{"formula": "CH2CHCHCH2O* → CH2CHCHCHO* + H* on Ru(0001)", "xc": "RPBE//rev-vdW-DF2", "forward barrier E_a,fwd, referenced to the adsorbed reactant [eV]": 0.51}
{"formula": "the reaction Mo(CH2CHCHCH2)2* → Mo(CH2CHCHCH2)(CH2CHCHCH)* + H* on Mo(110)", "xc": "r²SCAN+rVV10//rev-vdW-DF2", "remark": "the same calculation in rev-vdW-DF2 missed its lab check; the barrier may be far too high, as the path may not begin at the reactant's lowest pose", "forward barrier E_a,fwd, referenced to the adsorbed reactant [eV]": 1.01}